FePt6Zn intermetallic [P4/mmm] was studied in r²SCAN, where its DOS within ~0.2 eV of E_F equals 0.731 states/eV per atom, its DOS spin polarization near E_F equals 12.75 % and its highest spin moment of any atom equals 3.511 Bohr magnetons.
Within r2SCAN+rVV10, Hf6NiBi2 [P-62m] is found to have a DOS within ~0.2 eV of E_F of 0.560 states/eV per atom.
Within r²SCAN, Ga4PAsSb2 [Cm] (remark: doubtful: the k-mesh, or the interpolation on it, may be too coarse) is found to have a DOS within ~0.2 eV of E_F of 0.016 states/eV per atom.
When unstrained Ni3Co (Fm-3m) is measured, the ordered moment is 1.9 μB (for Co, neutron diffraction). Within HSE, Ni3Co intermetallic [P63/mmc] (+2.4% biaxial strain in the (0001) plane, other dimensions held) (remark: doubtful: the cells may be in different spin or electronic states, so their differences needn't come from the stated change) is found to have a DOS within ~0.2 eV of E_F of 0.415 states/eV per atom, a DOS spin polarization near E_F of -53.28 % and a highest spin moment of any atom of 2.141 Bohr magnetons.
PdIn intermetallic [Pm-3m] (+3% biaxial strain in the (111) plane) was studied in r²SCAN, where its DOS within ~0.2 eV of E_F equals 0.343 states/eV per atom and its average in-plane stress (σ_xx + σ_yy)/2 (tensile > 0) equals 5.974 GPa.
Within GGA-PBEsol, cubic perovskite BaBiO3 (at 4 GPa) is found to have a DOS within ~0.2 eV of E_F of 0.156 states/eV per atom.
Within r2SCAN-L, FeNiAl2 intermetallic [P4/mmm] is found to have a DOS within ~0.2 eV of E_F of 0.525 states/eV per atom and a Fermi-surface average of v_F of 3.186 10⁵ m/s.
Within HSE, Ru4CoAu4 intermetallic [I4/mmm] (-3.6% biaxial strain in the (100) plane, other dimensions held) is found to have a DOS within ~0.2 eV of E_F of 0.461 states/eV per atom, a DOS spin polarization near E_F of 11.64 % and a highest spin moment of any atom of 2.493 Bohr magnetons.
Within optB88-vdW+SOC, UCoGa intermetallic [P-62m] is found to have a DOS within ~0.2 eV of E_F of 1.487 states/eV per atom, a highest spin moment of any atom of 1.028 Bohr magnetons and a maximum on-site orbital magnetic moment (absolute value) of 0.993 Bohr magnetons.
lutetium tin carbide (Lu3SnC) [Pm-3m] was studied in DFT-LDA, where its DOS within ~0.2 eV of E_F equals 0.372 states/eV per atom.
Within GGA-PBEsol, NiCuAl2 intermetallic [P4/mmm] is found to have a DOS within ~0.2 eV of E_F of 0.234 states/eV per atom and a Fermi-surface average of v_F of 8.991 10⁵ m/s.
Sr3RuO6 [C2/m] (-1% uniaxial strain along [100]) was studied in r²SCAN, where its DOS within ~0.2 eV of E_F equals 0.437 states/eV per atom, its DOS spin polarization near E_F equals 100 %, its highest spin moment of any atom equals 1.441 Bohr magnetons, its strain energy equals 0.709 meV/atom and its uniaxial stress σ (positive in tension) equals -1.451 GPa.
Within r²SCAN, La2Ir4GePb3 [P-4m2] is found to have a DOS within ~0.2 eV of E_F of 0.531 states/eV per atom.
Re4Fe2PtNi3 [P4mm] was studied in GGA-PBEsol, where its DOS within ~0.2 eV of E_F equals 1.028 states/eV per atom, its DOS spin polarization near E_F equals 9.39 % and its highest spin moment of any atom equals 2.001 Bohr magnetons.
Within WC, manganese aluminum germanide (MnAl6Ge2) [P-62m] (on the lattice of MnAl6Si2) is found to have a DOS within ~0.2 eV of E_F of 0.353 states/eV per atom.
Within r²SCAN, Mo4CrMn3 [P4/mmm] (remark: doubtful) is found to have a DOS within ~0.2 eV of E_F of 0.907 states/eV per atom, a DOS spin polarization near E_F of 40.24 % and a highest spin moment of any atom of 2.821 Bohr magnetons.
Ag2In3Sn intermetallic [C2/m] was studied in optB88-vdW, where its DOS within ~0.2 eV of E_F equals 0.449 states/eV per atom.
gallium arsenide (GaAs) [P2/m] was studied in GGA-PBEsol, where its DOS within ~0.2 eV of E_F equals 0.454 states/eV per atom and its Fermi-surface average of v_F equals 12.09 10⁵ m/s.
PtAg3 [Pm-3m] was studied in WC, where its DOS within ~0.2 eV of E_F equals 0.343 states/eV per atom and its Fermi-surface average of v_F equals 8.400 10⁵ m/s.
Within BEEF-vdW, Ta5Al intermetallic [C2/m] (at 6 GPa) is found to have a DOS within ~0.2 eV of E_F of 0.787 states/eV per atom.
Within HISS, V3Co intermetallic [Pm-3n] (-1% biaxial strain in the (110) plane) is found to have a DOS within ~0.2 eV of E_F of 0.258 states/eV per atom, a strain energy of 3.401 meV/atom and an average in-plane stress (σ_xx + σ_yy)/2 (tensile > 0) of -4.650 GPa.
Within DFT-LDA, HfZrI4Cl2 [C2] (+2% biaxial strain in the (001) plane) (remark: doubtful) is found to have a DOS within ~0.2 eV of E_F of 0.496 states/eV per atom.
Within mBEEF, Cu2GeP2 [I-42d] (on the lattice of Cu2SiP2) is found to have a DOS within ~0.2 eV of E_F of 0.035 states/eV per atom.
Mn2FeSn intermetallic [P4/mmm] (on the lattice of Mn2FeGe) was studied in PBEsol+SOC, where its DOS within ~0.2 eV of E_F equals 0.648 states/eV per atom, its highest spin moment of any atom equals 1.919 Bohr magnetons and its maximum on-site orbital magnetic moment (absolute value) equals 0.048 Bohr magnetons.